Simulation summary

Pb3Ti2SiO9 in P4/mmm, no. 123
functional: DFT-HSE06
calculated energy band gap: 2.3 eV

LaInPb in I41md, no. 109
functional: revPBE
calculated energy band gap: 0.0 eV

RbCu4S3 in P4/mmm, no. 123, sheared by +5.4% between the [110] and [001] axes
functional: PBE+D3
calculated energy band gap: 0.0 eV

InGa2P3 in I-4m2, +1.5% biaxial strain in the (110) plane
functional: HSE06@PBE
calculated energy band gap: 1.9 eV